| Crystal | Symmetry | Case | observed | Method | Remark | Result |
|---|---|---|---|---|---|---|
| CdNa4OF4 | I4/mmm | (110) surface | - | r2SCAN | - | surface energy 0.5 J/m² |
| MnSi | P4/mmm | - | MnSi (P213): formation enthalpy = -58.8 kJ/mol (298 K) | r2SCAN | - | energy of formation -0.2 eV per atom |
| Fe6SiB | P21/m | (10-1) surface | - | r2SCAN | - | surface energy 2.1 J/m² |
| ordered Hf0.5Zr1.5Re3Zn | P3m1 | - | - | r2SCAN | - | net moment 0.0 μB per atom |
| Cs2GeSi | C2/c | - | - | r2SCAN | - | density 3.78 g/cm³ |
| Co2Te3 | P6_3/mcm | - | - | r2SCAN+rVV10 | - | largest atomic moment 1.21 μB; magnetisation 0.06 T; size of the spin polarisation at Fermi level 38 %; lead of parallel spins over the best other order -16.6 meV per magnetic atom |
| AlCdCuBaSe4 | I-4 | (101) surface | - | r2SCAN+rVV10 | perhaps lowered by a distortion | surface energy 0.6 J/m² |
| ordered Ba0.4Sr0.6O | C2/m | - | - | r2SCAN | - | volume 19 Å³ per atom |
| TcSi | P213 | - | - | revTPSS | - | volume 13 Å³ per atom |
| WSc2N4 | P2/c | - | - | r2SCAN | - | volume 12 Å³ per atom |
| AgIn(SeO4)2 | C2/m | - | - | AFQMC on cohesion (against r2SCAN) | - | correction by AFQMC to the cohesive energy 0.00 eV per atom |
| Zn2PdRh | P4/mmm | reaction: release_Zn | - | the RPA on a reaction (on r2SCAN's orbitals) | - | energy to give off solid Zn by the RPA 0.99 eV per Zn atom |
| GaMn3NbHf | P6_3mc | (20-23) surface | - | r2SCAN | - | surface energy 2.3 J/m² |
| NiBaTe3 | Pm-3m | - | - | r2SCAN | the magnetic order is undecided | net moment 0.0 μB per atom |
| ZrCu2GeO6 | I4/mmm | - | - | r2SCAN | - | energy of formation -1.6 eV per atom |
| HfRhAg3O5 | Cc | - | - | r2SCAN | - | density 8.17 g/cm³; energy above competing phases 50 meV/atom; cohesive energy 4.89 eV/atom |